DFT results

Compound & Space group & Case & Functional & Remark & E_surf [J/m^2] \\
\hline
AuAsTe(010) surface & Cm & d_slab = 10.0 Å & HSE03+SOC & doubtful: it includes the strain energy of another functional's geometry & 0.7 \\
Ta5WRu4(110) surface & P4/mmm & d_slab = 4.5 Å & HSE06 & doubtful: it includes the strain energy of another functional's geometry & 2.5 \\
HfTiNi2(010) surface & P2_1/m & d_slab = 5.9 Å & r2SCAN & - & 2.3 \\
KAsF6 (potassium hexafluoroarsenate) & C2/m & (010) surface, d_slab = 11.5 Å & PET-MAD-S 1.6 (machine-learned potential) & - & 0.1 \\